Simulation summary

Compound & System & Method & Remark & Result \\
\hline
amorphous MoO3 with 4.1 OH per nm² (a model of molybdenum's native oxide) & inhibitor layer of butylphosphonic acid (bound by BuPO3H2 + OH* → PC4H10O3* + H2O), 1.46 nm² cell & HSE06-D3(BJ)//r²SCAN+rVV10 & r2SCAN+rVV10 missed its lab check on layers' densities and losses; one patch of a glass that a learned potential made; sensitive to the site; some protons have moved & reaction energy per added molecule (from 0 to 0.7 per nm²) -1.05 eV; reaction energy per added molecule (from 0.7 to 1.4 per nm²) -0.92 eV; reaction energy per added molecule (from 1.4 to 2 per nm²) -1.24 eV; reaction energy per added molecule (from 2 to 2.7 per nm²) -0.14 eV; reaction energy per added molecule (from 2.7 to 3.4 per nm²) -0.61 eV \\
bare TiN(100) & ordered monolayer of the thiol C12H10S (R-SH → RS* + ½ H2, R = biphenyl-4-yl) & rev-vdW-DF2 & not checked against measurements; a small difference, which magnifies errors & reaction energy per added molecule (on going from 3.20 to 3.74 per nm², negative if favourable) -0.9 eV; reaction energy per added molecule (on going from 3.74 to 4.48 per nm², negative if favourable) -0.7 eV \\
amorphous Si$_{3}$N$_{4}$ with 4.3 × 10¹⁴ F/cm² and 4.3 × 10¹⁴ NH/cm² & inhibitor layer of (dimethylamino)trimethylsilane (bound by SiMe3(NMe2) → SiC3H9* + C2H6N*, opening a bond of the surface), 1.16 nm² supercell & ωB97M-V//r²SCAN+rVV10 & r2SCAN+rVV10 missed its lab check on layers' densities and losses; another form might fill its gaps; one patch of a glass that a learned potential made; the slab has a lower form; this layer may not form & reaction energy per added molecule (from 0 to 0.9 per nm²) -0.89 eV; reaction energy per added molecule (from 0.9 to 1.7 per nm²) 1.13 eV \\
clean (111) facet of Cu$_{2}$O & ordered monolayer of the phosphonic acid C10H6F17O3P (R-PO(OH)2 → RPO3H* + H*, R = 1H,1H,2H,2H-perfluorodecyl, H* on a surface anion) & BEEF-vdW on rev-vdW-DF2 geometries & not checked against measurements; a non-stoichiometric surface may be more stable; a small difference, which magnifies errors; at one density or more, a proton has passed between the heads, so the equation gives their average form; at one density or more, includes a rearrangement of the surface; at one density or more, protons moved, so the layer isn't quite the equation's product & reaction energy per added molecule (on going from 1.61 to 2.15 per nm², negative if favourable) -3.2 eV \\